Computed values

Cl-modified TiN(100) (N → 3 Cl, 2.8 per nm²), initially bare, recoil ejection of TiCl2 from the surface, 11.29 eV recoil along the outward surface normal applied to TiCl2 as a unit, bridging ligands included, 3 Ti-N and 5 Cl-Ti surface bonds, Ti 2.69 Å beneath the topmost atom, 0.71 nm² supercell, T = 0 K, single MD trajectory
functional: r2SCAN molecular dynamics
Δz(TiCl2, t = 13.69 fs): 0.570 Å
Δz(TiCl2, t = 27.9 fs): 1.08 Å
Δz(TiCl2, t = 43.75 fs): 1.57 Å
Δz(TiCl2, t = 60.03 fs): 2.00 Å
Δz(TiCl2, t = 84.21 fs): 2.55 Å
Δz(TiCl2, t = 108.21 fs): 3.05 Å